Simulation summary

B2SbAs (Cm), +2% uniaxial strain along [100] by GW (G0W0@r2SCAN) -> calculated direct band gap 1.223 eV
tetragonal Nb<sub>5</sub>W<sub>4</sub>Co (P4/mmm, no. 123) by optB88-vdW (remark: not the ground state; doubtful) -> calculated band-gap energy 0.0 eV
CrRh3 (Pm-3m), +1.2% uniaxial strain along [111] by LDA -> DOS within ~0.2 eV of E<sub>F</sub> 0.996 states/eV per atom, mean carrier speed at the Fermi energy 4.683 10⁵ m/s, spin polarisation near the Fermi level 37.46 %, largest single-site spin moment (m<sub>max</sub>) 1.842 μB
Pb3F4Br2 (P-3m1) by mTASK -> calculated direct band gap 5.736 eV
Ti2Si (I4/mcm), on the lattice of Ti2Ge by PET-OMat-S (machine-learned potential) -> compression modulus 113 GPa
Cu3AsS4 (P-43m), -2% biaxial strain in the (111) plane by HSE06 -> DOS within ~0.2 eV of E<sub>F</sub> 0.088 states/eV per atom
tetragonal LiCd<sub>2</sub>GaTe<sub>4</sub> (I-42m, no. 121) by r2SCAN -> mean atomic volume 33 Å^3/atom
tetragonal BaLa<sub>2</sub>MnS<sub>5</sub> (I4/mcm, no. 140), AFM stacking of FM (101) layers by HSE06 (remark: doubtful: it includes the strain energy of another functional's geometry) -> energy relative to the FM-initialized state -14.08 meV per Mn atom